First-principles data

## alpha-alumina, fluorine–magnesium defect pair (FO–MgAl), charge -1, spin 1/2, about C1 symmetry, nucleus: Al with 5 O at 1.83 to 2.00 Å, 2.69 Å from the atom with the most spin
HSE06 hybrid DFT results
remark: this charge is never the stable one; the isotropic part lacks core polarization
²⁷Al isotropic hyperfine coupling constant: 208 MHz
b(²⁷Al) = (A<sub>∥</sub> − A<sub>iso</sub>)/2: 10.4 MHz

## wurtzite AlN (P63mc), Mn on Al's site, charge 0, spin 2, about C3v symmetry, nucleus: Al with 4 N at 1.89 to 1.90 Å, 3.06 Å from the atom with the most spin, mean of 3 alike
HSE06 hybrid DFT results
remark: the isotropic part lacks core polarization
²⁷Al isotropic hyperfine coupling constant: 1.62 MHz
b(²⁷Al) = (A<sub>∥</sub> − A<sub>iso</sub>)/2: 0.69 MHz